derived from AMSET without the carriers' screening of phonons (r2SCAN's bands fitted to HSE06's, with spin-orbit coupling), and from the phonons' Boltzmann equation (r2SCAN+U) gives pseudobrookite MgTi2O5 a dimensionless figure of merit at 300 K, optimised over hole concentration, using the computed phonon thermal conductivity of 0.0329.
derived from AMSET without the carriers' screening of phonons (r2SCAN's bands fitted to HSE06's, with spin-orbit coupling), and from the phonons' Boltzmann equation (r2SCAN+rVV10) gives HgCd4Te5 (space group R3m) a dimensionless figure of merit at 300 K, optimised over hole concentration, using the computed phonon thermal conductivity of 0.0887.
derived from AMSET without the carriers' screening of phonons (r2SCAN's bands fitted to HSE06's, with spin-orbit coupling), and from the phonons' Boltzmann equation (r2SCAN+rVV10) predicts that TlSe-type TlInTe2 has a dimensionless figure of merit at 300 K, optimised over hole concentration, using the computed phonon thermal conductivity of 0.1325.
derived from AMSET without the carriers' screening of phonons (r2SCAN's bands fitted to HSE06's, with spin-orbit coupling), and from the phonons' Boltzmann equation (r2SCAN+rVV10) gives monoclinic cadmium zinc telluride Cd2ZnTe3 (space group No. 9) a dimensionless figure of merit at 300 K, optimised over hole concentration, using the computed phonon thermal conductivity of 0.053.
derived from AMSET without the carriers' screening of phonons (r2SCAN's bands fitted to HSE06's, with spin-orbit coupling), and from the phonons' Boltzmann equation (r2SCAN) predicts that orthorhombic tantalum nickel sulfide Ta2Ni3S8 (space group No. 55) has a dimensionless figure of merit at 300 K, optimised over hole concentration, using the computed phonon thermal conductivity of 0.0269.
derived from AMSET without the carriers' screening of phonons (r2SCAN's bands fitted to HSE06's, with spin-orbit coupling), and from the phonons' Boltzmann equation (r2SCAN+rVV10) predicts that orthorhombic ordered Mg0.5Hg0.5Se (space group No. 31) has a dimensionless figure of merit at 300 K, optimised over hole concentration, using the computed phonon thermal conductivity of 0.169.
derived from AMSET without the carriers' screening of phonons (r2SCAN's bands fitted to HSE06's, with spin-orbit coupling), and from the phonons' Boltzmann equation (r2SCAN+rVV10) predicts that AgMg2AlTe4 (space group I-42m) has a dimensionless figure of merit at 300 K, optimised over hole concentration, using the computed phonon thermal conductivity of 0.065.
derived from AMSET without the carriers' screening of phonons (r2SCAN's bands fitted to HSE06's, with spin-orbit coupling), and from the phonons' Boltzmann equation (r2SCAN+rVV10) predicts that orthorhombic rubidium tin phosphide Rb2SnP2 (space group No. 72) has a dimensionless figure of merit at 300 K, optimised over hole concentration, using the computed phonon thermal conductivity of 0.0377.
derived from AMSET without the carriers' screening of phonons (r2SCAN's bands fitted to HSE06's, with spin-orbit coupling), and from the phonons' Boltzmann equation (r2SCAN+U) gives Pb5Ti5O14 (space group P1) a dimensionless figure of merit at 300 K, optimised over hole concentration, using the computed phonon thermal conductivity of 0.0267.